| Compound | Symmetry | System | experimental value | Method | Remark | Result |
|---|---|---|---|---|---|---|
| NiNb₂S₆ | C2/m | neutral niobium interstitial, 27 atoms per supercell | - | N12 | - | DOS near EF (about ±0.4 eV) 0.328 states/eV per atom |
| Mg2Y3CrS8 | R-3m | - | - | WC | - | maximum local spin moment 3.091 μ_B |
| (001)-oriented CsAuSe₃ surface | C2/c | 7.1 Å slab | - | DFT (PBEsol) | - | E_vac − E_CBM 3.47 eV |
| MgZr₃Ni₈ | Cm | neutral zirconium-site vacancy (next to 3 Mg, 12 Ni and 1 Zr), 36 atoms per supercell | - | TM | - | DOS near EF (about ±0.4 eV) 0.824 states/eV per atom |
| (100)-oriented InAsO₄ surface | I4₁/amd | 10.3 Å slab | - | DFT (r2SCAN) | - | computed electronic band gap 2.46 eV |
| AuInSn₂ | R3m | - | - | DFT (PBEsol) | without LO-TO splitting | highest Γ-point phonon frequency 134 cm^-1 |
| (112̄0)-oriented wurtzite CdO surface | - | 3.6 Å slab | CdO (Fm-3m): mean surface energy = 0.5 J/m² (rough surface enthalpy from heat of dissolution of powder, heat of solution calorimetry) | DFT (r2SCAN) | doubtful: it includes the strain energy of another functional's geometry | surface energy σ 0.87 J m-2 |
| TaTi₂C₃ | P3̄m1 | - | - | PBEsol+DMFT | - | maximum PM-phase persistent d-shell moment 0.000 μ_B; maximum short-time (τ = 0) d-shell moment 1.499 μ_B |
| Ti2Sn3Se10 | C2/m | sheet, 1 layer | - | rVV10 | - | cleavage energy Ecl 0.39 J m-2 |
| (112̄0)-oriented IrPd₅ surface | P6̄m2 | 6.8 Å slab | - | hybrid DFT (HSE06) | - | computed electronic band gap 0.00 eV |
| CsLi₂BiBr₆ | R3̄ | - | - | hybrid DFT (HSE06) | - | a 7.039 Å; lattice parameter c 26.28 Å; calculated density 3.689 g cm⁻³; avg. NN distance rNN 2.842 Å; minimum nearest-neighbour distance 2.737 Å |
| Fe₉Se₄S₄ | I4/mmm | - | - | PBEsol+DMFT | - | maximum PM-phase persistent d-shell moment 1.355 μ_B; maximum short-time (τ = 0) d-shell moment 2.134 μ_B; mass enhancement factor 3.081 |
| Sr4PdZn3 | Pmm2 | neutral Zn vacancy (site 1 of 3), 32-atom cell, from the pure elements | - | DFT (r2SCAN) | - | defect formation enthalpy ΔHf 0.76 eV |
| (100)-oriented LiAs surface | P2₁/c | 10.2 Å slab | - | DFT (PBEsol) | - | ionization energy 3.68 eV |
| TiO₂ | P6₃/mmc | - | TiO2 (phase not stated): formation enthalpy = -944.7 kJ/mol (298 K) | BEEF-vdW | doubtful: it includes the strain energy of another functional's geometry | E_f -3.05 eV atom⁻¹ |
| Ag₆InSb | I4/mmm | - | - | r²SCAN+SOC | - | DOS near EF (about ±0.4 eV) 0.254 states/eV per atom |
| NiPt₃Ge₂ | Pmc2₁ | - | - | SOGGA | doubtful: it relaxed to a cell whose proportions differ from the given one's by over 8% | DOS near EF (about ±0.4 eV) 0.432 states/eV per atom |
| (110)-oriented Rh₄Al surface | I4/m | 8.4 Å slab | - | HISS | - | DOS near EF (about ±0.2 eV) 0.528 states/eV per atom |
| alpha-PbO₂ | Pbcn | lithium-for-lead substitution, substitution level 1/8 | - | DFT (PBEsol) | - | substitution energy E_sub 3.78 eV |
| Ag₂RhCl₆ | R3̄ | - | - | rVV10 | - | E_f -0.69 eV atom⁻¹ |
| ZnFePO₅ | P1̄ | - | - | r²SCAN+rVV10 | - | computed largest energy gap near the Fermi level 1.161 eV; computed HOMO-LUMO gap 1.161 eV |
| Sc₃ZnC | Cmcm | - | - | vdW-DF3-opt2 | - | DOS near EF (about ±0.4 eV) 0.990 states/eV per atom |
| HfCo₂Ga | Fm3̄m | neutral hafnium-site vacancy, 32-atom cell, chemical potentials of the pure elements | - | hybrid DFT (HSE06) | doubtful: it includes the strain energy of another functional's geometry | defect formation enthalpy ΔHf 3.22 eV |
| Li₅Tl₂ | R3̄m | - | - | rVV10 | - | DOS near EF (about ±0.4 eV) 0.351 states/eV per atom |